DFT results

| compound | symmetry | system | functional | total-energy difference E − E_P3m1 [meV/atom] |
|---|---|---|---|---|
| 6H-SiC | P63mc | started as P63mc | GFN1-xTB (tight binding) | -2.83 |